Within DFT (PBEsol), orthorhombic MgZn2Te3 (Imm2, #44) is found to have a theoretical minimum vertical band gap of 1.516 eV.
A sheet of PdPtSe2S2 (P-1) (2 layers) was studied in HSE06@PBE, where its theoretical minimum vertical band gap equals 2.046 eV.
a rhombohedral Ta2Nb2C3(11-20) slab (R3m, #160) (6.2 Å thick film) was studied in PET-OMAD-S (machine-learned potential), where its γ_surf equals 3.39 J/m².
an orthorhombic MoB4(110) slab (Immm, #71) (10.2 Å thick film) was studied in DFT (PBE), where its WF equals 5.04 eV.
Within DFT (PBEsol), monoclinic Ge5Si7 (Cm, #8) is found to have an a-axis lattice constant of 12.98 Å, a b lattice parameter of 3.923 Å, a unit-cell parameter c of 11.06 Å and a β (conventional cell) of 115.3 °.
Within PET-OMat-S+D3(BJ) (machine-learned potential), a monoclinic Hg5Se2Te3(100) slab (C2, #5) (15.4 Å thick film) is found to have a γ_surf of 0.37 J/m².
Within DFT-LDA, a monoclinic Zn4S3Se(010) slab (Cm, #8) (3.9 Å thick film) is found to have an electron affinity (EA) of 3.33 eV.
Within DFT-LDA, a rock-salt TiN(110) slab (Fm-3m, #225) (8.9 Å thick film) is found to have a ⟨dNN⟩ of 2.020 Å, a slab thickness between the outermost nuclei of 7.319 Å and a smallest interatomic separation of 1.964 Å.